Calculations on In3Ga4P3Sb4 in R3m (under uniaxial strain of +2.25% in the [0001] direction, other dimensions fixed) with BEEF-vdW yield an E_strain of 4.107 meV per atom and a uniaxial normal stress (compression negative) of 2.029 GPa. Calculations on Ca2Ti2SnO8 in C2/m (under uniaxial strain of -1.5% in the [001] direction) with r²SCAN+D3(BJ)-ATM yield an E_strain of 1.779 meV per atom and a uniaxial normal stress (compression negative) of -2.935 GPa. With MACE-MPA-0 (machine-learned potential), we obtain for Ag6GeSO8 in I41/amd (+1.5% shear strain between [100] and [001]) an E_strain of 0.248 meV per atom and a shear stress of 0.362 GPa. With r²SCAN+rVV10, we obtain for Sn3HfSSe7 in Cm (under uniaxial strain of +0.5% in the [010] direction) an E_strain of 0.221 meV per atom and a uniaxial normal stress (compression negative) of 0.549 GPa. With PET-OMat-S (machine-learned potential), we obtain for Ru2NiAl in Fm-3m (+0.5% (001) biaxial strain) an E_strain of 0.304 meV per atom and a mean in-plane stress σ∥ (positive = tensile) of 0.738 GPa. Calculations on CuGa4MnSe8 in R3m (+4.5% (0001) biaxial strain) with SevenNet-0 (machine-learned potential) yield an E_strain of 29.76 meV per atom and a mean in-plane stress σ∥ (positive = tensile) of 4.622 GPa. Calculations on Be4Zn2Se5Te in P3m1 (under biaxial strain of +1% in the (0001) plane, other dimensions fixed) with PET-OMAD-S (machine-learned potential) yield an E_strain of 1.955 meV per atom and a mean in-plane stress σ∥ (positive = tensile) of 1.566 GPa. Calculations on PbZrO3 in P2_1/m (under uniaxial strain of -1.2% in the [010] direction) with PET-OMAD-S (machine-learned potential) yield an E_strain of 0.847 meV per atom and a uniaxial normal stress (compression negative) of -1.686 GPa. Calculations on PtCo3Ni in R3m (under uniaxial strain of -1.5% in the [010] direction) with PET-OMat-S (machine-learned potential) yield an E_strain of 2.599 meV per atom and a uniaxial normal stress (compression negative) of -4.764 GPa. With r²SCAN+D3(BJ), we obtain for SbOBr in P4/nmm (+4.5% (001) biaxial strain) an E_strain of 38.09 meV per atom and a mean in-plane stress σ∥ (positive = tensile) of 6.540 GPa. With PET-OMat-S (machine-learned potential), we obtain for BaSrBi4O12 in C2/m (-0.8% (001) biaxial strain) an E_strain of 0.673 meV per atom and a mean in-plane stress σ∥ (positive = tensile) of -0.747 GPa. With r²SCAN-L, we obtain for SnCd3SeTe3 in Amm2 (+1.5% shear, axes [100] and [010]) an E_strain of 0.251 meV per atom and a shear stress of 0.157 GPa. With PBEsol, we obtain for KNbO3 in P4mm (+3.6% shear, axes [110] and [001]) an E_strain of 3.250 meV per atom and a shear stress of 2.853 GPa. Calculations on TiFe2Al in P4/mmm (under biaxial strain of -2.25% in the (100) plane, other dimensions fixed) with EAM (force field) yield an E_strain of 9.498 meV per atom and a mean in-plane stress σ∥ (positive = tensile) of -5.467 GPa. Calculations on LaAuO2 in Pnnm (+1% (010) biaxial strain) with PBEsol yield an E_strain of 1.619 meV per atom and a mean in-plane stress σ∥ (positive = tensile) of 1.602 GPa. With TPSSh, we obtain for Te in P3121 (-1.2% uniaxial strain along [0001]) an E_strain of 0.534 meV per atom and a uniaxial normal stress (compression negative) of -0.423 GPa.